First-principles data

Zr₆TiN₆H₂ in R-3m, rhombohedral by LDA → spin-fluctuation repulsion μ_s 0.07